DFT results

Task: estimate the r2SCAN result for an O atom (bonded to 2 In and 1 Ga; 3.29 Å from the defect) at interstitial H (charge -1; as a hydroxyl; nearest metals Ga at 2.4 Å, Ga at 2.4 Å, In at 2.6 Å, In at 2.7 Å and In at 2.9 Å) in amorphous InGaZnO4 cooled from the melt at 3 K/ps (remark: not checked against measurements; a learned potential made the glass; metals trap two of the electrons, and in HSE06 such forms are almost never as stable as charge +1; without the cell's charged background, about 0.2 eV higher per unit of positive charge; with the core hole its sign may differ).
Answer: initial-state contribution to the O 1s binding energy shift from the average over O atoms in the defect-free film -0.71 eV and initial-state chemical shift of the O 1s XPS binding energy from the same atom's defect-free value -0.07 eV